Calculated properties

r²SCAN+rVV10 run on H-covered 3C-SiC(001)-2×1, reaction SiCl2(g) + H* → SiHCl2* (insertion in a surface bond) at a surface Si atom, 1.52 nm² cell finished: d(Si–Si) at the TS (bond formed) = 2.36 Å, R(Si-H) in the transition-state geometry, new bond = 1.64 Å, TS bond length of the Si–H bond that is cleaved = 1.86 Å, lower limit of the transition-state imaginary frequency = 323 cm⁻¹